Simulation summary

Hg2ZnS3 in Cmc21, (100) surface, 6.0 Å film by PBEsol+SOC → VBM depth below vacuum 5.8 eV